* supported Mn_4 cluster on bare m-HfO2(-111), unreacted on the surface: PBEsol (remark: the same calculation in r2SCAN+rVV10 missed its lab check; the program warned about an electronic state; its magnetic state differs between methods) energy of the heaped or upright form less the flat-lying form -0.06 eV